Calculated properties

formula  space group  system  theory  work function [eV]
Cu3Au-type HfRh₃ (1 0 0) surface  -  terminated by HfRh over 2 Rh  r2SCAN  4.6
lanthanum tin nitride La₃SnN₂  Pmmn  (0 1 0) surface plane, terminated by LaSn over N  r²SCAN+rVV10  4.1
zirconium copper silicide Zr₂CuSi₄  Cmcm  (0 0 1) surface plane, terminated by Zr₂CuSi₄ over Zr₂CuSi₄  r2SCAN  4.4
Gd-Ru-Al compound GdRu₂Al₁₀  Cmcm  (1 1 1) surface plane, terminated by 1.5 Al (out of 2 Al) over 2 Al and GdAl  r2SCAN  4.1
Zr-Au-Al compound Zr₃Au₂Al  Fd-3m  (1 0 0) surface plane, terminated by 4 Zr over Zr  r2SCAN  3.4
Ca2Ir3O8  R-3m  (01-12) surface, ending in Ir over O  r2SCAN  4.5
palladium germanide Pd₂₁Ge₈  I4₁/a  (1 0 0) surface plane, terminated by Pd₀.₅Ge (out of PdGe) over 2 Pd  r2SCAN  4.7
molybdenum manganese gallium carbide Mo₃MnGa₂C₂  P3m1  (10-11) surface plane, terminated by Mo over C  r2SCAN  4.1